DFT results

Task: estimate the r2SCAN result for C in place of As at the interface of TiN(001) on In0.5Ga0.5As(001) (0.72×10¹⁴ per cm²) (remark: the reference site may not be converged; an idealized interface; this method failed its lab check on Si and Ge).
Answer: energy of segregation to the interface from within In0.5Ga0.5As -0.62 eV

Q: What does r2SCAN give for P replacing As at the interface between AlAs and the GaAs(001) substrate (0.78×10¹⁴ per cm²)?
A: The energy of segregation to the interface from within GaAs is -0.11 eV, the energy of segregation to the interface from within AlAs is 0.00 eV and the band offset shift (AlAs − GaAs) is 0.00 eV.

Q: What does HSE06 give for Si(001)/PtSi(001) heterointerface with In atoms occupying Si sites (0.84×10¹⁴ per cm²) (remark: an idealized interface; the same calculation in r2SCAN failed its lab check)?
A: The segregation energy from bulk Si is -1.95 eV, the energy of segregation to the interface from within PtSi is -0.50 eV, the dopant energy difference (PtSi interior minus Si interior) is -1.45 eV and the ΔΦ_Bn (doped − undoped) is -0.07 eV.

Q: What does r2SCAN give for interfacial gallium impurity on germanium lattice sites, PdGe(001) on Ge(111) (1.2×10¹⁴ per cm²) (remark: an idealized interface; this method failed its lab check)?
A: The segregation energy from bulk Ge is -0.77 eV, the energy of segregation to the interface from within PdGe is -0.13 eV, the dopant energy difference (PdGe interior minus Ge interior) is -0.64 eV and the ΔΦ_Bn (doped − undoped) is -0.01 eV.

Task: estimate the HSE06 result for Cd in place of Ga or In at the interface of In0.25Ga0.75N on GaN(0001) (2.85×10¹⁴ per cm²) (remark: a nearly equal site gives another shift).
Answer: energy of segregation to the interface from within GaN -0.21 eV, energy of segregation to the interface from within In0.25Ga0.75N 0.05 eV, partition energy in In0.25Ga0.75N relative to GaN -0.26 eV and band offset shift (In0.25Ga0.75N − GaN) 0.30 eV

Task: estimate the r2SCAN result for C in place of N at the interface of Pt(001) on GaN(0001) (0.71×10¹⁴ per cm²) (remark: the reference site may not be converged; an idealized interface; this method failed its lab check on Si and Ge).
Answer: energy of segregation to the interface from within GaN -0.66 eV

Task: estimate the r2SCAN result for interfacial indium impurity on silicon lattice sites, TiSi(101) on Si(001) (0.84×10¹⁴ per cm²) (remark: an idealized interface; this method failed its lab check).
Answer: segregation energy from bulk Si -1.11 eV, energy of segregation to the interface from within TiSi -1.71 eV and ΔΦ_Bn (doped − undoped) 0.01 eV

Task: estimate the HSE06 result for zinc substituted for germanium or silicon at the interface of Ge grown on Si(111) (1.95×10¹⁴ per cm²).
Answer: segregation energy from bulk Si -0.91 eV, segregation energy from bulk Ge 0.10 eV and partitioning energy (bulk Ge minus bulk Si) -1.00 eV

Task: estimate the HSE06 result for Ge in place of Si at the interface of NiSi(100) on Si(111) (1.3×10¹⁴ per cm²) (remark: the contact is strongly strained; an idealized interface; the same calculation in r2SCAN failed its lab check).
Answer: segregation energy from bulk Si -0.01 eV, energy of segregation to the interface from within NiSi -0.37 eV and dopant energy difference (NiSi interior minus Si interior) 0.36 eV

Task: estimate the r2SCAN result for Al- or Ga-site Sn at the AlN-on-GaN(0001) interface (2.85×10¹⁴ per cm²).
Answer: energy of segregation to the interface from within GaN 0.15 eV, energy of segregation to the interface from within AlN -0.27 eV and partition energy in AlN relative to GaN 0.41 eV

Task: estimate the HSE06 result for Se in place of N at the interface of Pt(001) on GaN(0001) (1.42×10¹⁴ per cm²) (remark: the reference site may not be converged; a lone dopant may differ; an idealized interface; the same calculation in r2SCAN failed its lab check on Si and Ge).
Answer: energy of segregation to the interface from within GaN -2.42 eV

Q: What does r2SCAN give for S in place of Ge at the interface of GaAs on Ge(001) (1.55×10¹⁴ per cm²)?
A: The segregation energy from bulk Ge is -0.61 eV and the change in the band discontinuities (GaAs minus germanium) is 0.43 eV.

Q: What does r2SCAN give for Sb substituting for Si at the CoSi2(001)/Si(001) interface with a half monolayer of Co (1.69×10¹⁴ per cm²) (remark: the contact is strongly strained; the reference site may not be converged; an idealized interface; this method failed its lab check)?
A: The segregation energy from bulk Si is -0.90 eV, the energy of segregation to the interface from within CoSi2 is -1.31 eV and the dopant energy difference (CoSi2 interior minus Si interior) is 0.41 eV.

Q: What does r2SCAN give for Pb in place of Ge at the interface of GaAs on Ge(001) (0.78×10¹⁴ per cm²)?
A: The segregation energy from bulk Ge is -0.24 eV and the change in the band discontinuities (GaAs minus germanium) is 0.03 eV.

Q: What does r2SCAN give for Ge- or Si-site B at the SiO2-on-Si0.75Ge0.25(001) interface (0.83×10¹⁴ per cm²) (remark: an idealized interface; this method failed its lab check)?
A: The energy of segregation to the interface from within Si0.75Ge0.25 is -0.45 eV.

Q: What does r2SCAN give for Al in place of Si at the interface of C54-TiSi2(311) on Si(111) (1.3×10¹⁴ per cm²) (remark: the contact is strongly strained; the reference site may not be converged; an idealized interface; this method failed its lab check)?
A: The segregation energy from bulk Si is -1.41 eV, the E_interface − E_bulk(C54-TiSi2) of the dopant is -0.53 eV and the dopant transfer energy from bulk Si to bulk C54-TiSi2 is -0.88 eV.